{"formula": "gaseous Mo(CF3)Cl5", "xc": "PBE0-D3(BJ)", "Mo-C bond distance, center to ligand [Å]": 2.244, "shortest Mo-Cl distance, centre to ligand [Å]": 2.238, "longest Mo–Cl distance from central atom to ligand [Å]": 2.358, "intrinsic atomic orbital charge on the central Mo [e]": 1.19, "Q_Bader of the central Mo [e]": 2.15}
{"formula": "an intermediate of the gas-phase ligand exchange MoH2Cp2 + AlCl3 → MoH2CpCl + AlCpCl2", "case": "singlet, with both the old and the new bonds", "xc": "ωB97X-D3(BJ)", "d(Mo–C) for the bond broken by the reaction [Å]": 2.24, "Mo-C MBO (bond broken on reaction)": 2.60, "d(Al–Cl) for the bond broken by the reaction [Å]": 2.24, "Al-Cl MBO (bond broken on reaction)": 0.67, "r(Mo–Cl) for the bond made in the reaction [Å]": 2.56, "Mo–Cl Mayer BO (bond made in the reaction)": 0.58}